DFT results

formula & case & method & remark & result \\
\hline
HCl + Zn(OH)(OSn(OH)$_{3}$)(H$_{2}$O)$_{2}$ → Sn(OH)$_{4}$ + ZnCl(OH)(H$_{2}$O)$_{2}$ in aqueous solution & un-ionized molecules at 1 M in pure water, without explicit solvation & PBE0-D3(BJ)/SMD//B3LYP-D4 & checked against only a few measurements & Gibbs energy of reaction at 25 °C -107.2 kJ/mol \\
aqueous reaction H3PO4 + [Ga(OH)3(NH2)]⁻ → NH3 + [P(O)(OH)2(OGa(OH)3)]⁻ & un-ionized molecules at 1 M in pure water, without explicit solvation & DLPNO-CCSD(T)/CBS//B3LYP-D4 plus ωB97M-V/SMD solvation & checked against only a few measurements & Gibbs energy of reaction at 25 °C -102.4 kJ/mol \\
transformation of H$_{2}$O$_{2}$ plus Si(OH)$_{2}$(GeH$_{3}$)$_{2}$ into Si(OH)$_{2}$(OOH)(GeH$_{3}$) plus GeH$_{4}$ under aqueous conditions & un-ionized molecules at 1 M in pure water, without explicit solvation & LC-ωPBE-D3(BJ)/SMD//B3LYP-D4 & checked against only a few measurements & Gibbs energy of reaction at 25 °C -74.7 kJ/mol \\
conversion of H$_{2}$O$_{2}$ + Hf(OH)$_{3}$(OHf(OH)$_{3}$) to Hf(OH)$_{3}$(OOH) + Hf(OH)$_{4}$ in water & un-ionized molecules at 1 M in pure water, without explicit solvation & r²SCAN-D4/SMD//B3LYP-D4 & checked against only a few measurements & Gibbs energy of reaction at 25 °C -0.2 kJ/mol \\
the aqueous reaction H2O2 + GeHF(SiH3)2 → H2O + GeHF(SiH3)(OSiH3) & undissociated molecules at 1 mol/L in pure water, no explicit solvent & r²SCAN-D4/SMD//B3LYP-D4 & checked against only a few measurements & Gibbs energy of reaction at 25 °C -435.0 kJ/mol \\
conversion of HF + Si(OH)$_{3}$(OSi(OH)$_{3}$) to SiF(OH)$_{3}$ + Si(OH)$_{4}$ in water & un-ionized molecules at 1 M in pure water, without explicit solvation & DLPNO-CCSD(T)/CBS//B3LYP-D4 plus ωB97M-V/SMD solvation & checked against only a few measurements; the continuum hydrates HF too weakly & Gibbs energy of reaction at 25 °C -33.4 kJ/mol \\
transformation of CH$_{3}$C(O)OOH plus GeH(GeH$_{3}$)$_{2}$(SiH$_{3}$) into CH$_{3}$COOH plus GeH(GeH$_{3}$)(SiH$_{3}$)(OGeH$_{3}$) under aqueous conditions & un-ionized molecules at 1 M in pure water, without explicit solvation & r²SCAN-D4/SMD//B3LYP-D4 & checked against only a few measurements & Gibbs energy of reaction at 25 °C -319.9 kJ/mol \\
transformation of HF plus SiF(OH)(SiH$_{3}$)$_{2}$ into SiF$_{2}$(OH)(SiH$_{3}$) plus SiH$_{4}$ under aqueous conditions & un-ionized molecules at 1 M in pure water, without explicit solvation & ωB97M-V/C-PCM//B3LYP-D4 & checked against only a few measurements & Gibbs energy of reaction at 25 °C -164.0 kJ/mol \\
transformation of H$_{2}$O$_{2}$ plus Si(OH)$_{2}$(OSiH$_{3}$)$_{2}$ into Si(OH)$_{2}$(OOH)(OSiH$_{3}$) plus SiH$_{3}$(OH) under aqueous conditions & un-ionized molecules at 1 M in pure water, without explicit solvation & PBE0-D3(BJ)/SMD//B3LYP-D4 & checked against only a few measurements & Gibbs energy of reaction at 25 °C 33.4 kJ/mol \\
aqueous reaction H3PO4 + Zn(OH)(OSn(OH)3)(H2O)2 → Zn(OH)(OP(O)(OH)2)(H2O)2 + Sn(OH)4 & un-ionized molecules at 1 M in pure water, without explicit solvation & LC-ωPBE-D3(BJ)/SMD//B3LYP-D4 & checked against only a few measurements & Gibbs energy of reaction at 25 °C -78.6 kJ/mol \\
transformation of H$_{2}$O plus Si(SiH$_{3}$)$_{4}$ into Si(OH)(SiH$_{3}$)$_{3}$ plus SiH$_{4}$ under aqueous conditions & un-ionized molecules at 1 M in pure water, without explicit solvation & LC-ωPBE-D3(BJ)/SMD//B3LYP-D4 & checked against only a few measurements & Gibbs energy of reaction at 25 °C -32.0 kJ/mol \\
the aqueous reaction H2O + Ge(OH)3(NHGeH3) → GeH3(NH2) + Ge(OH)4 & undissociated molecules at 1 mol/L in pure water, no explicit solvent & DLPNO-CCSD(T)/CBS//B3LYP-D4 plus ωB97M-V/SMD solvation & checked against only a few measurements & Gibbs energy of reaction at 25 °C -12.8 kJ/mol \\
aqueous reaction Si(CH3)3(NHSi(NH2)3) + H3PO4 → Si(CH3)3(NH2) + Si(NH2)3(OP(O)(OH)2) & un-ionized molecules at 1 M in pure water, without explicit solvation & PBE0-D3(BJ)/SMD//B3LYP-D4 & checked against only a few measurements & Gibbs energy of reaction at 25 °C -78.4 kJ/mol \\
transformation of CH$_{3}$C(O)OOH plus SiHF(GeH$_{3}$)$_{2}$ into CH$_{3}$COOH plus SiF(OH)(GeH$_{3}$)$_{2}$ under aqueous conditions & un-ionized molecules at 1 M in pure water, without explicit solvation & r²SCAN-D4/SMD//B3LYP-D4 & checked against only a few measurements & Gibbs energy of reaction at 25 °C -424.7 kJ/mol \\
aqueous reaction Si(NH2)3(N(SiH3)2) + H3PO4 → Si(NH2)3(OP(O)(OH)2) + SiH3(NHSiH3) & un-ionized molecules at 1 M in pure water, without explicit solvation & DLPNO-CCSD(T)/CBS//B3LYP-D4 plus ωB97M-V/SMD solvation & checked against only a few measurements & Gibbs energy of reaction at 25 °C -74.6 kJ/mol \\
aqueous reaction Si(OH)3(C≡CH) + H2O → C2H2 + Si(OH)4 & un-ionized molecules at 1 M in pure water, without explicit solvation & ωB97M-V/C-PCM//B3LYP-D4 & checked against only a few measurements & Gibbs energy of reaction at 25 °C -72.9 kJ/mol \\
transformation of CH$_{3}$C(O)OOH plus GeH(OH)(GeH$_{3}$)$_{2}$ into CH$_{3}$COOH plus Ge(OH)$_{2}$(GeH$_{3}$)$_{2}$ under aqueous conditions & un-ionized molecules at 1 M in pure water, without explicit solvation & ωB97M-V/C-PCM//B3LYP-D4 & checked against only a few measurements & Gibbs energy of reaction at 25 °C -369.7 kJ/mol \\
aqueous reaction HF + H13FSi9 (SMILES F[Si]12[SiH2][SiH]3[SiH2][SiH]([SiH2][SiH]1[SiH2]3)[SiH2]2) → H14F2Si9 (SMILES F[Si]1(F)[SiH2][SiH]2[SiH2][SiH]([SiH3])[SiH2][SiH]1[SiH2]2) & un-ionized molecules at 1 M in pure water, without explicit solvation & PBE0-D3(BJ)/SMD//B3LYP-D4 & checked against only a few measurements; the continuum hydrates HF too weakly & Gibbs energy of reaction at 25 °C -83.6 kJ/mol \\
H$_{2}$O + In(OH)$_{2}$(OInF$_{2}$(H$_{2}$O))(H$_{2}$O) → InF$_{2}$(OH)(H$_{2}$O) + In(OH)$_{3}$(H$_{2}$O) in aqueous solution & un-ionized molecules at 1 M in pure water, without explicit solvation & LC-ωPBE-D3(BJ)/SMD//B3LYP-D4 & checked against only a few measurements & Gibbs energy of reaction at 25 °C 44.7 kJ/mol \\
H$_{2}$O + Zn(OH)(OGa(OH)$_{2}$(H$_{2}$O))(H$_{2}$O)$_{2}$ → Ga(OH)$_{3}$(H$_{2}$O) + Zn(OH)$_{2}$(H$_{2}$O)$_{2}$ in aqueous solution & un-ionized molecules at 1 M in pure water, without explicit solvation & ωB97M-V/C-PCM//B3LYP-D4 & checked against only a few measurements & Gibbs energy of reaction at 25 °C 85.1 kJ/mol \\
transformation of CH$_{3}$C(O)OOH plus SiH(OH)(SiH$_{3}$)$_{2}$ into CH$_{3}$COOH plus Si(OH)$_{2}$(SiH$_{3}$)$_{2}$ under aqueous conditions & un-ionized molecules at 1 M in pure water, without explicit solvation & PBE0-D3(BJ)/SMD//B3LYP-D4 & checked against only a few measurements & Gibbs energy of reaction at 25 °C -424.0 kJ/mol \\
transformation of CH$_{3}$C(O)OOH plus GeH(OH)$_{3}$ into CH$_{3}$COOH plus Ge(OH)$_{4}$ under aqueous conditions & un-ionized molecules at 1 M in pure water, without explicit solvation & DLPNO-CCSD(T)/CBS//B3LYP-D4 plus ωB97M-V/SMD solvation & checked against only a few measurements & Gibbs energy of reaction at 25 °C -385.0 kJ/mol \\
the aqueous reaction HF + GeHF2(GeH3) → GeHF3 + GeH4 & undissociated molecules at 1 mol/L in pure water, no explicit solvent & PBE0-D3(BJ)/SMD//B3LYP-D4 & checked against only a few measurements; the continuum hydrates HF too weakly & Gibbs energy of reaction at 25 °C -16.2 kJ/mol \\
the aqueous reaction H3PO4 + Ga(OH)2(OGaF2(H2O))(H2O) → P(O)(OH)2(OGaF2(H2O)) + Ga(OH)3(H2O) & undissociated molecules at 1 mol/L in pure water, no explicit solvent & ωB97M-V/SMD//B3LYP-D4 & checked against only a few measurements & Gibbs energy of reaction at 25 °C 8.8 kJ/mol; electronic energy of reaction 11.7 kJ/mol \\